First-principles data

Q: What does GGA-PBEsol give for N2ScTa (P63/mmc, No. 194)?
A: The density of electronic states g(E) within roughly 0.4 eV on either side of the Fermi level is 0.045 states/eV per atom.

Task: estimate the r²SCAN result for a substitutional iron impurity at the cobalt site (Fe_Co) in CoIn5La (P4/mmm, No. 123) (sublattice concentration 1/4) (remark: doubtful).
Answer: density of electronic states g(E) within roughly 0.4 eV on either side of the Fermi level 0.484 states/eV per atom, spin polarization around the Fermi energy 0.23 %, net spin magnetization integrated over the cell 1.473 μB and max. atomic spin moment ms 2.645 μB

Q: What does MS1 give for AgPtAu2Al4 (P21)?
A: The density of electronic states g(E) within roughly 0.4 eV on either side of the Fermi level is 0.175 states/eV per atom.

Task: estimate the MS-PBEl result for Zn substituting for Ag in BaMg2AgIn (I4mm) (11.1% Zn).
Answer: density of electronic states g(E) within roughly 0.4 eV on either side of the Fermi level 0.670 states/eV per atom

Q: What does revTPSS give for B82-Zr2Al (P63/mmc)?
A: The density of electronic states g(E) within roughly 0.4 eV on either side of the Fermi level is 0.942 states/eV per atom.

Q: What does mBEEF give for the neutral nitrogen interstitial (N_i) in Al3Co2Ni (P4/mmm, No. 123) (24-atom supercell)?
A: The density of electronic states g(E) within roughly 0.4 eV on either side of the Fermi level is 0.447 states/eV per atom.

Task: estimate the r²SCAN result for CN3S3Sc8 (R-3m, No. 166).
Answer: density of electronic states g(E) within roughly 0.4 eV on either side of the Fermi level 0.335 states/eV per atom

Task: estimate the GGA-PBEsol result for a substitutional manganese impurity at the nickel site (Mn_Ni) in Fe2Ir9Ni (P4/mmm, No. 123) (sublattice concentration 1/4) (remark: doubtful).
Answer: density of electronic states g(E) within roughly 0.4 eV on either side of the Fermi level 1.133 states/eV per atom, spin polarization around the Fermi energy 6.22 % and max. atomic spin moment ms 2.183 μB